Calculated properties

crystal & symmetry & case & method & remark & total magnetic moment per atom [Bohr magnetons per atom] & observed \\
\hline
Rh₅Co & P4/mmm & -1% uniaxial strain along [001] & GGA-PBEsol & - & 0.00 & - \\
Nb₂RuIrO₈ & Imm2 & +1% biaxial strain in the (001) plane & HSE & - & 0.08 & - \\
Hf3Zr2CrN6 & P2/m & +2% uniaxial strain along [100] & r²SCAN & - & 0.18 & - \\
C4H12Br4FeP & F-43m & at 1 GPa & HISS & - & 0.23 & - \\
UWB₄ & Cmmm & +3% biaxial strain in the (001) plane, other dimensions held & r²SCAN & doubtful & 0.35 & - \\
KMnCl3 & Pm-3m & - & r²SCAN & - & 0.00 & - \\
CrCoNi₂ & C222 & on the lattice of CrRhNi2 & GGA-PBEsol & - & 0.12 & - \\
wolframite-type FeNbO₄ & - & -2% biaxial strain in the (001) plane & r²SCAN & - & 0.83 & - \\
CdCl2-type CoCl₂ & - & - & r2SCAN+SOC & - & 1.00 & - \\
FeO & I4/mmm & on the lattice of FeN & GGA-PBEsol & - & 0.00 & - \\
MnNiSn & F4̄3m & - & HSE & - & 1.31 & - \\
C10H14N4NiO10 & P-1 & at 2 GPa & HSEsol & - & 0.05 & - \\
CrSiO3 & Pmma & on the lattice of ZnSiO3 & r2SCAN+rVV10 & - & 0.80 & - \\
full-Heusler MnCo₂Al & - & -0.8% biaxial strain in the (110) plane & GGA-PBEsol & - & 1.00 & unstrained MnCo2Al (L2_1 Heusler, Fm-3m): saturation moment per atom 1.01 μB \\
Cu2Sb-type MnAlGe & - & -1.5% biaxial strain in the (001) plane & HISS & - & 1.07 & unstrained MnAlGe (Cu2Sb type, P4/nmm): saturation moment per atom 0.567 μB (spontaneous moment) \\
Fe3Co3Ni & I4mm & +2.4% biaxial strain in the (110) plane, other dimensions held & GGA-PBEsol & - & 1.86 & - \\
V₂SSe₃ & Pmm2 & - & rVV10 & - & 0.30 & - \\
Co3Ni4 & R3 & - & OFR2 & - & 1.07 & - \\
CoCrRhSe4 & Cm & spins up-up-down & LDA & - & 0.11 & - \\
CoAl₅ & P3̄m1 & - & r²SCAN & - & 0.13 & - \\
Fe₄Co₂PtNi₃ & Amm2 & - & BEEF-vdW & - & 1.64 & - \\
Ni₅Cu₃ & Cmmm & - & PBEsol+SOC & - & 0.22 & - \\
Ba₂FePbS₆ & P4/mmm & - & SCAN & - & 0.41 & - \\
MgMnSn₂O₆ & R3 & - & r2SCAN+rVV10 & - & 0.50 & - \\
Mn₃Si₄ & I4/mmm & spins ferromagnetic & MS-B86bl & - & 0.11 & - \\
RbCrSe₂ & R3̄m & spins up-up-down-down & optPBE-vdW & - & 0.00 & - \\
KMnBiCl₆ & P312 & spins ferromagnetic & HSE & - & 0.56 & - \\
CaTiCl₅ & C2/c & - & vdW-DF2 & - & 0.14 & - \\
Ag₂ReCl₆ & Fm3̄m & - & MVS & - & 0.33 & - \\
W₂V₂STe₇ & P3m1 & +2% biaxial strain in the (0001) plane, other dimensions held & r2SCAN+rVV10 & - & 0.17 & - \\
FeRhCu₂ & P4/mmm & - & GGA-PBEsol & - & 0.95 & - \\
Mn₃Fe₃PtNi & P4mm & - & WC & - & 2.31 & - \\